When the reaction Hf(NMe2)4 → C8H23HfN4* + H* (by C-H scission; Hf(NMe2)4 = tetrakis(dimethylamido)hafnium) at a full inhibitor layer of methanethiol (bound by MeSH → CH3S* + ½ H2; 8.1 per nm²) on clean (110) surface of tungsten (1.48 nm² cell) is calculated with optB88-vdW//r²SCAN+rVV10 (remark: not checked against measurements; a product has no bond to the surface, and might desorb), the reaction energy (from the separated reactants to the adsorbed products) is 1.12 eV. We ran RPBE//rev-vdW-DF2 on CH2CH(ads) → CH2C(ads) + H(ads) on the Ru(10-15) surface (remark: not checked against measurements) and found that its reaction energy (each species adsorbed separately) is -0.67 eV. When the reaction MoO2Cl2 → MoO2Cl* + Cl* at a full inhibitor layer of methoxytrimethylsilane (bound by SiMe3(OMe) → SiC4H11O* + ½ H2; 2.6 per nm²) on clean (110) surface of molybdenum (1.54 nm² cell) is calculated with optB88-vdW//r²SCAN+rVV10 (remark: not checked against measurements), the reaction energy (from the separated reactants to the adsorbed products) is -4.55 eV. We ran r²SCAN+rVV10//rev-vdW-DF2 on the reaction BH2F* → BH2* + F* on Rh(211) (remark: not checked against measurements; the slab's lower magnetic state isn't used) and found that its reaction energy (each species adsorbed separately) is 0.42 eV.